Computed values

- La2MnPt9 (P4/mmm), neutral vacant Pt site (site 3 of 4), 24-atom supercell, elemental reference states: AM05 (remark: doubtful: it includes the strain energy of another functional's geometry) ΔE_f 1.22 eV